r2SCAN+rVV10 gives KTi2As2H (space group #123) a formation enthalpy of -0.76 eV/atom. r2SCAN+rVV10 gives the BaHfN2 (001) surface (space group #129) an ionization potential of 2.16 eV. r2SCAN+rVV10 predicts that K2ThS3 (space group #12) has a D_calc of 3.93 g/cm³, an energy above the convex hull of competing phases of -105 meV per atom and a crystal binding energy relative to isolated atoms of 4.89 eV/atom. r2SCAN predicts that K2TiF6 (space group #164) has an electronic contribution to the dielectric constant from r2SCAN of 2.24. r2SCAN predicts that LiInTe2O8 (space group C2/c) has a net spin moment of 0.00 μ_B/atom. r2SCAN predicts that ordered Sr0.25Ca0.75O (space group #65) has a net spin moment of 0.00 μ_B/atom. r2SCAN predicts that the PrNiH3 (100) surface (space group #63) (ISPIN = 1) has a vacuum work function of 2.90 eV. PBEsol gives Si: silicon with 2 As added and 3 Si removed, structure 9ec2f4 a ΔE vs. initial structure of -0.41 eV. r2SCAN gives Ac2IF5 (space group #164) a formation enthalpy of -4.13 eV/atom. PBE gives the (103) surface of SrAu2Si2 (space group I4/mmm) a vacuum work function of 3.94 eV. HSE06 gives ZrSi2PoO8 (space group I-4m2) a calculated minimum direct energy gap of 4.95 eV. HSE06, with the vacuum from r2SCAN gives the (100) surface of SrCdGeS4 (space group I-4) an ionization energy (HSE06) of 6.76 eV and a HSE06 electron affinity of 3.88 eV. r2SCAN gives CoPtGa3 (space group #156) an atomic volume of 14.8 A^3/atom. PBE gives the Ni2ZnGe (110) surface (space group #225) (ISPIN = 1) a surface energy γ of 0.96 J m-2. PBE predicts that Ir2Be (space group #140) has a D_calc of 17.77 g/cm³, an energy above the convex hull of competing phases of 178 meV per atom, a crystal binding energy relative to isolated atoms of 6.32 eV/atom and a density of states at the Fermi energy of 1.20 per eV per atom. r2SCAN predicts that Rb2Pt3CdTl4 (space group #191) has a formation enthalpy of -0.25 eV/atom. RPBE predicts that the Li2Ba3P2 (0001) surface (space group #166) has a non-dissociative N2 adsorption energy with the RPBE functional of -0.51 eV. r2SCAN+rVV10 predicts that the B2 IrAl (210) surface has a surface energy γ of 2.70 J m-2. r2SCAN gives cubic perovskite RbTaO3 a D_calc of 7.96 g/cm³, an energy above the convex hull of competing phases of 24 meV per atom and a crystal binding energy relative to isolated atoms of 6.25 eV/atom. HSE (33% exact exchange) with PBEsol spin-orbit shift gives CuI grown at 150 °C (anion share 0.8) with Li at a doping level of 10^16 cm⁻³ an acceptor level EA of 0.150 eV. Experimentally, La2Zr2O7 (Fd-3m) has a density of 6.07 g/cm³ (pyrochlore, single crystal, X-ray density, X-ray diffraction). r2SCAN gives La2Zr2O7 (space group Fd-3m) a D_calc of 6.01 g/cm³, an energy above the convex hull of competing phases of -57 meV per atom and a crystal binding energy relative to isolated atoms of 7.36 eV/atom. r2SCAN+rVV10 predicts that the PbSnTe2 (111) surface (space group #129) has a surface energy γ of 0.35 J m-2. learned potential, on a structure that it relaxed and DFT didn't gives the LaCu2P2 (103) surface (space group #139) a MLIP adsorption energy of H (MLIP-relaxed structure, no DFT relaxation) of -0.50 eV, a CH3 adsorption energy from a machine learning potential (structure relaxed with that potential, not DFT) of 0.17 eV and a MLIP adsorption energy of H relative to that of CH3 (MLIP-relaxed structure, no DFT relaxation) of -0.67 eV. r2SCAN predicts that MnCu2Be (space group #123) has a net spin moment of 0.00 μ_B/atom. DD-r2SCANH gives NaVO2(OH)2 (space group #62) a calculated electronic band gap of 8.08 eV. Experimentally, ThS (Fm-3m) has a work function of 3.4 eV (Richardson value, A = 100 A/cm2K2, thermionic emission). r2SCAN+rVV10 gives the NaCl-type ThS (100) surface a vacuum work function of 2.18 eV. r2SCAN predicts that α-NaAlO2 has a bulk modulus B of 150 GPa. HSE06 defect energies with mass action gives WS2 grown at 1100 °C (anion share 0.9) with Nb at a doping level of 10^20.7 cm⁻³ a log10 hole carrier concentration (cm-3) of 20.70 and a supersaturation of the dopant of 0.00977 eV. r2SCAN predicts that InGeAsO6 (space group #149) has a formation enthalpy of -1.69 eV/atom. r2SCAN predicts that Dy2TeO6 (space group P321) has an atomic volume of 13.6 A^3/atom. PBEsol predicts that ZrO2: monoclinic ZrO2 with 1 C added and 3 O removed, in charge state −1, structure d00ffd has a ΔE vs. initial structure of 0.09 eV. HSE06, with the vacuum from r2SCAN+rVV10 gives the ThTeI2 (100) surface (space group #12) an ionization energy (HSE06) of 5.62 eV and an electron affinity χ of the lowest-energy surface calculated with HSE06 of 4.03 eV.